DFT results

DFT-PBEsol gives the band of the Si-Si stretch of Si bonded to two Cl and two Si (mixed with the symmetric Si-Cl stretch of Cl bonded to Si; the higher in wavenumber of 2 such; one mode per cell) at the reacting site after the step SiCl2(g) → SiCl2* (at the two atoms of one dimer (bare Si and bare Si)) on adsorbate-free Si(001)-(2x1) (2.4 nm² supercell) (remark: not checked against measurements; the product may have lower forms; rough, from few k-points) a total in-plane IR intensity per cell (both components added) of 0.3 km/mol.
RPBE//rev-vdW-DF2 predicts that the reaction SiCl(CH3)2* → Si(CH3)2* + Cl* on Ni(111) (remark: not checked against measurements) has a surface reaction energy ΔE, each adsorbate in its own cell of -0.29 eV.
r²SCAN with semicore states gives a Ga atom (bonded to 4 O at 1.84 to 1.88 Å) (the lower in coupling of 2 such) in amorphous 3:1:2 indium-gallium-zinc oxide (pristine, quenched model 4) (remark: such values missed their lab check; a learned potential made the glass) a ⁷¹Ga QCC (C_Q) of -15.6 MHz.
B3LYP-D4/C-PCM predicts that the intermediate in the aqueous cleavage of the Si-O bond of Si(OSiH3)(OH)2-OSiH3 (a cluster model of SiO2) by water (helped by ethylenediamine) (3 further explicit waters, etchant at 1 mol/L, associative path; at this point: adduct) has a d(Si–O) for the bond to the leaving group of 1.802 Å.